DFT results

Si on the C site neighboring the F interstitial in 4H-silicon carbide (4H polytype, charge +3, on the C site with 4 Si at 1.89 Å) was studied in r²SCAN, where its Bader charge of C (mean over 2 atoms 3.2 Å from the defect's centre) equals -2.73 e, its Bader charge of C (mean over 2 atoms 3.3 Å from the defect's centre) equals -2.71 e, its Bader charge of Si (mean over 3 atoms 3.4 Å from the defect's centre) equals 2.75 e, its Bader charge of C (one atom 3.5 Å from the defect's centre) equals -2.72 e, its Bader charge of C (one atom 4.4 Å from the defect's centre) equals -2.80 e and its Bader charge of Si (one atom 4.4 Å from the defect's centre) equals 2.63 e.
A C atom (in CO; bonded to O, and to 3 W of the surface) of reacted Mo(CO)6 (split into C5MoO5 (on O) and CO (on W)) on W(110)-(2×1) with 0.5 ML of O in threefold hollow sites (coverage 0.88 per nm²) was studied in r2SCAN on r2SCAN+rVV10 geometries (remark: other products may be lower), where its Bader charge of C (ground state) equals 0.57 e, its Bader charge of C (with the core hole, counting its charge) equals -0.12 e and its adsorbate's gain of Bader electrons with the core hole (which overstates the charge transfer) equals 1.14.
A C atom (in C8H13Pt; bonded to H, 2 C and Pt, and to Ta of the surface) of reacted Pt(MeCp)Me3 (split into C8H13Pt (on Ta) and CH3 (on Ta)) on pristine tantalum (110) substrate (coverage 0.81 per nm²) was studied in r2SCAN on r2SCAN+rVV10 geometries (remark: other products may be lower), where its Bader charge of C (ground state) equals -0.11 e, its Bader charge of C (with the core hole, counting its charge) equals -1.10 e and its adsorbate's gain of Bader electrons with the core hole (which overstates the charge transfer) equals 0.75.
C substituting for O neighboring Nb substituting for Hf in monoclinic hafnia (charge +3, on the O site with 3 Hf at 2.04 to 2.14 Å, atom: C with 2 O at 1.50 Å, 1 Nb at 2.02 Å and 2 Hf at 2.38 to 2.79 Å, part of the defect) was studied in r²SCAN, where its Bader charge of C (ground state) equals 0.13 e.
Within r2SCAN on r2SCAN+rVV10 geometries, a surface C atom (bonded to 4 H; 0.7 Å above the adsorbate-free surface's top heavy atom) beside reacted atomic H (turned into CH4 (with CH3 from the slab, with no bond to the surface)) on α-cristobalite SiO2(101) with 2.4 OSiMe3 and 2.4 OH per nm² (coverage 0.61 per nm²) (remark: one of several forms of this termination; other products may be lower) is found to have a Bader charge of C (ground state) of -0.02 e and a Bader charge of C (with the core hole, counting its charge) of -1.16 e.
Within r2SCAN on r2SCAN+rVV10 geometries, a C atom (in C5H8N2; bonded to 2 N, and to O of the surface) of reacted 1,3-dimethylimidazol-2-ylidene (turned into C5H8N2O (with O from the slab, with no bond to the surface)) on bare Cu2O(111) (coverage 0.81 per nm²) (remark: another termination may be more stable; the surface is metastable, as it has a lower form; includes a rearrangement of the slab; other products may be lower; less sure, as electrons probably drifted into a level that the hole pulls down) is found to have a Bader charge of C (with the core hole, counting its charge) of 0.46 e and an adsorbate's gain of Bader electrons with the core hole (which overstates the charge transfer) of 0.90.
Within r2SCAN on r2SCAN+rVV10 geometries, a C atom (bonded to H, O and 2 C) of intact adsorbed AlMe2(OiPr) on NH/TiN(111) (1 ML, bulk-continuation N sites) (coverage 1.08 per nm²) (remark: an idealized termination) is found to have a Bader charge of C (ground state) of 0.60 e.
A C atom (in C4H10GaO; bonded to 2 H, C and Ga) of the adsorbed product of the step O-GaEt2* + N2O → O-GaEt(OEt)* + N2 (earlier: GaEt3 binds at O-H and loses Et as C2H6) on hydroxylated β-Ga2O3(010) (5.8 terminal OH/nm², 5.8 bridging OH/nm²) (coverage 0.73 per nm²) was studied in r2SCAN on r2SCAN+rVV10 geometries (remark: the product may have lower forms), where its Bader charge of C (ground state) equals -0.33 e, its Bader charge of C (with the core hole, counting its charge) equals -1.15 e and its adsorbate's gain of Bader electrons with the core hole (which overstates the charge transfer) equals 0.18.
A C atom (in C5H5Mg; bonded to H, 2 C and Mg; one of 5 alike) of reacted MgCp2 (split into C5H5Mg (on Cu) and C5H5 (on Cu)) on pristine copper (100) substrate (coverage 0.99 per nm²) was studied in r2SCAN on r2SCAN+rVV10 geometries (remark: other products may be lower; a charge-transfer final state, so the main line may lie higher), where its Bader charge of C (with the core hole, counting its charge) equals -1.31 e and its adsorbate's gain of Bader electrons with the core hole (which overstates the charge transfer) equals 0.56.